Calculated properties

When Ga2B3As3Sb2 [Imm2] is calculated with SG4, the N(E) within ~0.2 eV of E_F is 0.092 states/eV per atom.
When orthorhombic TiNiCu4Al2 [Pmmm] (+2% biaxial (010) strain at constant perpendicular cell length) is calculated with r2SCAN, the N(E) within ~0.2 eV of E_F is 0.568 states/eV per atom.
When CePt [R-3m] is calculated with PBEsol, the N(E) within ~0.2 eV of E_F is 1.503 states/eV per atom, the Fermi velocity averaged over the Fermi surface is 3.632 10⁵ m/s and the energy difference ΔE with respect to the Cmcm phase is 571.0 meV atom⁻¹.
We ran r2SCAN on rhombohedral BaCuGe2 [R-3m] and found that its N(E) within ~0.2 eV of E_F is 0.321 states/eV per atom and its Fermi velocity averaged over the Fermi surface is 6.582 10⁵ m/s.